Mg₂SnGeAs₂P₂ in C2, no. 5 was studied in PET-MAD-S 1.6 (machine-learned potential), where its E_form equals -0.38 eV per atom.